Simulation summary

chalcopyrite copper gallium telluride in I-42d was studied in DFT (PBE), where its volume equals 28.2 Å³ per atom.

ordered SrHf<sub>0.5</sub>Ti<sub>0.5</sub>O<sub>3</sub> in P4/mmm (at 10 GPa) was studied in DFT (PBEsol), where its change in volume equals -4.898 %.

TiVO<sub>4</sub> in Pmn2<sub>1</sub> was studied in DFT (PBE), where its formation energy equals -2.66 eV per atom.

SnVS<sub>2</sub>Se<sub>2</sub> in P-6m2 was studied in DFT-LDA, where its net magnetic moment equals 0.11 μB per atom.